formula	space group	system	method	remark	result
tetragonal LaAu₄	I4/mmm	-	r2SCAN	-	average volume per atom 21.7 Å3/atom
rhombohedral BaMgTe₂	R3m	-	PET-MAD-S 1.6 (machine-learned potential)	-	GH 22.01 GPa; isotropic Young's modulus in the Voigt–Reuss–Hill (VRH) scheme 55.99 GPa; c11 65.56 GPa; c12 29.51 GPa; c13 22.91 GPa; c33 87.93 GPa
cubic Zr₆InSi	Pm-3	-	HSE06	-	average volume per atom 21.2 Å3/atom
tetragonal Y₂SbTe	P4/mmm	-	r2SCAN	-	room-temperature resistivity 23.8 uOhm cm
monoclinic Rb₂K₂Ag₂AsP	Pm	-	HSE06	-	maximum zone-centre vibrational frequency of the computational cell 284.0 cm-1; alloy formation enthalpy from the P21/m parent compounds RbKAgP and RbKAgAs 0.730 meV atom⁻¹
orthorhombic HfTi₃N₂	Imma	-	r²SCAN+SOC	-	formation energy -1.41 eV per atom
SrZrAu2	P4/mmm	on the lattice of SrZrPt2	vdW-DF2	-	N(E) within ~0.2 eV of EF 1.044 states/eV per atom; mean magnitude of the group velocity on the Fermi surface 3.013 10⁵ m/s
tetragonal LuIn₂Al	P4/mmm	-	vdW-DF2	doubtful	mean magnitude of the group velocity on the Fermi surface 7.634 10⁵ m/s
rhombohedral Au₂SiSb	R-3m	-	PBEsol	-	K0 114 GPa
rhombohedral Ba₂SrIn₄O₉	R32	-	r2SCAN	-	mean electronic dielectric constant ε∞ 4.217; long-wavelength index of refraction (isotropic average) 2.054; optical anisotropy Δn (ne − no) 0.046
tetragonal CdPdAu₆	I4/mmm	under 4 GPa pressure	HSE06	-	theoretical E_gap 0.00 eV
In2GaAlSb4	Amm2	-	LDA	-	elastic Debye temperature θD 231.9 K
tetragonal Cd₂BeS₂Te	I-4m2	-	r2SCAN	-	average volume per atom 24.0 Å3/atom
orthorhombic SrScAl₂	Amm2	-	PBEsol	-	lowest optical-branch frequency at the BZ center (negative for an imaginary mode) 112.4 cm-1
SrSnP	P21/m	-	r2SCAN	doubtful	N(E) within ~0.4 eV of EF 0.346 states/eV per atom
KHCl2	I4/mcm	-	SevenNet-0 (machine-learned potential)	without LO-TO splitting	top zone-centre optical mode 813 cm-1
trigonal Pb₂GeSi	P3m1	at the lattice parameters of Sn₂GeSi	r2SCAN	-	mean nearest-neighbour distance 2.565 angstrom; average distance from the Pb site to its 4 nearest neighbors 2.738 angstrom
Nb₂GaC MAX phase	P6₃/mmc	+1.5% equibiaxial strain in (0001)	PBEsol	-	N(E) within ~0.2 eV of EF 0.439 states/eV per atom; energy difference ΔE with respect to the unstrained lattice 6.050 meV atom⁻¹; mean in-plane normal stress in the tension-positive convention 4.346 GPa
antifluorite Na₂O	-	-	PBEsol	-	GH 31.84 GPa; isotropic Young's modulus in the Voigt–Reuss–Hill (VRH) scheme 78.43 GPa; c11 107.4 GPa; c12 19.32 GPa; c44 25.57 GPa; maximum zone-centre vibrational frequency of the computational cell 350.9 cm-1
tetragonal Pd₃Au	I4/mmm	-0.75% equibiaxial strain in (100)	PET-OMat-S (machine-learned potential)	-	energy difference ΔE with respect to the unstrained lattice 0.492 meV atom⁻¹; mean in-plane normal stress in the tension-positive convention -0.671 GPa
tetragonal Al₄RhNi	I422	-	PBEsol	-	basal-plane ρλ 7.181 10⁻¹⁶ Ω m²; ρλ along the c-axis 15.02 10⁻¹⁶ Ω m²; ν (Hill average) 0.333
monoclinic ZrPt₂S₂Se₄	C2/m	at the lattice parameters of ZrSn₂S₂Se₄	r²SCAN+rVV10	-	mean nearest-neighbour distance 2.505 angstrom; average distance from the Pt site to its 6 nearest neighbors 2.492 angstrom
orthorhombic Hf₂ZrGeO₈	C222	-	SevenNet-l3i5+D3(BJ) (machine-learned potential)	-	average volume per atom 13.3 Å3/atom
tetragonal CsNaOsO₄	I-4	-	MACE-MPA-0 (machine-learned potential)	without LO-TO splitting	top zone-centre optical mode 857 cm-1
hexagonal LiBeAs	P6₃/mmc	-	PET-OMat-S (machine-learned potential)	-	lowest optical-branch frequency at the BZ center (negative for an imaginary mode) -135.7 cm-1
Ca2STe	R3m	-	LDA	-	formation energy -1.64 eV per atom
tetragonal AgNi₂Ga	P4/mmm	at the lattice parameters of PdNi₂Ga	HISS	doubtful: it relaxed to a cell whose proportions differ from the given one's by over 8%	net spin moment 0.22 μB per atom
FrGaO2	I-42d	-2.4% biaxial strain in the (001) plane	r2SCAN	without LO-TO splitting	top zone-centre optical mode 841 cm-1
rhombohedral SrIrNiZn	R3m	-	r2SCAN	-	a-axis lattice constant 4.230 angstrom; c-axis length 15.67 angstrom; ρ_calc 8.284 g/cm^3; mean nearest-neighbour distance 2.591 angstrom
orthorhombic AuSn₂	Pnnm	+3% equibiaxial strain in (010)	r2SCAN	-	first-shell Au bond distance (max.) 2.769 angstrom; out-of-plane strain ε⊥ for the (010) orientation -3.724 %
trigonal TiSb₂O₆F₂	P-3	-	LDA	-	lowest optical-branch frequency at the BZ center (negative for an imaginary mode) 75.97 cm-1
tetragonal ZrHfRu₂	P4/mmm	at the lattice parameters of ZrTaRu₂	optB88-vdW	-	N(E) within ~0.2 eV of EF 0.381 states/eV per atom; mean magnitude of the group velocity on the Fermi surface 4.979 10⁵ m/s